DFT results

1. (001)-oriented anatase TiO2 after surface hydroxylation (4.7 × 10¹⁴ terminal OH groups/cm²), C atom (in C6H18N3O3Ti; bonded to 3 H and N; one of 5 alike) of the adsorbed product of the step O-Ti(NMe2)3* + O3 → O-Ti(NMe2)2(NMeCH2-OOOH)* (earlier: Ti(NMe2)4 binds at O-H and loses NMe2 as HNMe2), adsorbed at a surface density of 0.78 × 10¹⁴ per cm²: HSE06 ΔSCF on r²SCAN+rVV10 geometries (remark: its lab check passed, but had no case like this; the real surface's full reconstruction is left out; the product may have lower forms) C 1s core ionization energy (relative to the vacuum level of the surface with no adsorbate, calibrated using one experimental peak) 290.99 eV
2. Ru(0001) slab with H adatoms in threefold fcc sites at full monolayer coverage, C atom (in a molecule with no bond to the surface; bonded to 3 H and Si; one of 2 alike) of intact adsorbed SiMe2(NMe2)2, adsorbed at a surface density of 0.99 × 10¹⁴ per cm²: r²SCAN ΔSCF on r²SCAN+rVV10 geometries (remark: its lab check passed, but had no case like this; at best metastable, as a reacted form is lower; the hole is probably overscreened in this small cell; a charge-transfer final state, so the main line may lie higher) EB(C 1s) (EF = 0, calibrated to one experimental line) 284.66 eV